Q: What does GGA-PBEsol give for the (112) facet of intermetallic Ti3Pd5 in P4/mmm?
A: The surface energy γ is 1.97 J/m².

Task: estimate the r²SCAN result for the (100) surface of ErAgPb in F-43m.
Answer: surface energy γ 1.03 J/m²

Task: estimate the r²SCAN result for the (100) facet of Cu2ZnSiTe2Se2 in C2 (remark: may be polar).
Answer: surface energy γ 0.70 J/m²

Task: estimate the r²SCAN result for the (103) facet of Mg7SiN6 in Ibam.
Answer: surface energy γ 1.59 J/m²

Q: What does r2SCAN+rVV10 give for the (211) facet of In32P31O in P-43m?
A: The surface energy γ is 1.03 J/m².

Q: What does r²SCAN give for the (001) facet of intermetallic Sc16MnAl47 in I4/mmm?
A: The surface energy γ is 1.47 J/m².

Q: What does r²SCAN give for the (010) facet of TaFeSi2 (tantalum iron silicide) in Immm?
A: The surface energy γ is 2.27 J/m².

Q: What does r²SCAN give for the (11-1) facet of Mg18Zn8TiO27 (magnesium zinc titanium oxide) in R-3m?
A: The surface energy γ is 0.94 J/m².

Task: estimate the r2SCAN+rVV10 result for the (110) facet of Ge3Se4 in C2/m.
Answer: surface energy γ 0.31 J/m²

Task: estimate the r²SCAN result for the (11-1) surface of CaLa7Ta8O8N16 in P1.
Answer: surface energy γ 1.55 J/m²

Q: What does r²SCAN give for the (010) facet of Ca3LaMn2O8 (calcium lanthanum manganese oxide) in Amm2?
A: The surface energy γ is 1.03 J/m².

Q: What does r²SCAN give for the (121) surface of SrCaHf2O6 in Imm2?
A: The surface energy γ is 1.42 J/m².

Q: What does r²SCAN give for the (110) surface of MgCd3Te4 in P-43m?
A: The surface energy γ is 0.30 J/m².

Task: estimate the r²SCAN result for the (100) surface of NiRhSn4 in P4/mmm (no spin).
Answer: surface energy γ 0.81 J/m²

Q: What does r2SCAN+rVV10 give for the (102) facet of TeF4 in P212121?
A: The surface energy γ is 0.25 J/m².

Q: What does r2SCAN+rVV10 give for the (01-15) surface of Ba4O3 in R-3m?
A: The surface energy γ is 0.44 J/m².

Q: What does r²SCAN give for the (101) facet of Rb8KNa15Sb8Se32 in I-4 (remark: may be polar)?
A: The surface energy γ is 0.35 J/m².

Q: What does r²SCAN give for the (111) facet of intermetallic Ag8In3 in C2/m?
A: The surface energy γ is 0.84 J/m².

Task: estimate the r²SCAN result for the (111) facet of Sc3TlN (scandium thallium nitride) in Pm-3m.
Answer: surface energy γ 1.75 J/m²

Task: estimate the r²SCAN result for the (114) surface of η-Mn3N2 in I4/mmm.
Answer: surface energy γ 1.66 J/m²

Task: estimate the r²SCAN result for the (101) facet of intermetallic Tm2Ir2Cu in Immm.
Answer: surface energy γ 1.63 J/m²

Q: What does r²SCAN give for the (102) facet of CdBeGe2N4 in I-4?
A: The surface energy γ is 1.72 J/m².

Task: estimate the r²SCAN result for the (112) facet of HfNb2B4 (hafnium niobium boride) in Immm.
Answer: surface energy γ 3.08 J/m²

Task: estimate the r²SCAN result for the (01-12) facet of L11 PdPt.
Answer: surface energy γ 1.65 J/m²